Simulation summary

At the r2SCAN level, LaIr4Zn (#187) shows a reflectance trough wavelength of 430 nm and a R_min at the reflectivity dip of 50 %.